Crystal	Symmetry	Case	Functional	Remark	Result	experiment
K2BaGe4	R3m	-	HSE06	-	calculated energy band gap 1.29 eV	-
Li2ZrSiO5	P-1	-	r2SCAN	-	rigidity modulus 60.9 GPa; elastic modulus 144 GPa	-
CoNi3Al2	#164	-	r2SCAN	-	mass per unit volume 7.08 g/cc; decomposition energy (negative if stable) 57 meV per atom; atomization energy per atom 4.74 eV per atom; DOS at the Fermi level 0.46 per eV per atom	-
La7CoN2	#164	-	r2SCAN	the magnetic order is undecided	maximum atomic magnetic moment μ_max 1.58 μB; magnetisation μ0M 0.00 T; abs(P(EF)) 0.0 %; energy by which FM order is favored over the best competing order -1 meV per magnetic atom	-
Lu4Bi3	#220	-	PBEsol	-	calculated energy band gap 0.00 eV	-
Na2ZnO2	Pbcn	-	HSE06	-	calculated Eg^dir 3.14 eV	-
Ba2CdWO6	I4/m	-	HSE06	-	calculated Eg^dir 4.78 eV	-
MnVO4	#12	-	r2SCAN+U	-	average volume per atom 11.9 Å³/atom	-
Na2PtAs	Cmcm	-	r2SCAN	-	net spin moment 0.00 μB per atom	-
AgIn3Bi	#129	-	r2SCAN	-	net spin moment 0.00 μB per atom	-
CsAuHfSe2S	Cmcm	-	r2SCAN+rVV10	-	formation energy per atom -1.20 eV per atom	-
Eu2MgIn	#225	-	r2SCAN	-	net spin moment 0.00 μB per atom	-
brannerite-type MgV2O6	-	-	HSE06	-	calculated energy band gap 4.16 eV	-
NaTl	#227	-	r2SCAN	-	formation energy per atom -0.17 eV per atom	formation enthalpy -33.08 kJ/mol (298 K)
KCoO2	#122	transition: Néel	r2SCAN linear response	-	Néel temperature in the mean-field approximation (linear response) 1213 K; Curie-Weiss temperature from linear response -1137 K; magnon bandwidth from linear-response theory 189 meV; linear-response magnon speed 56.8 km/s	-
Lu2Hf5O13	#2	-	r2SCANh	-	calculated energy band gap 5.64 eV	-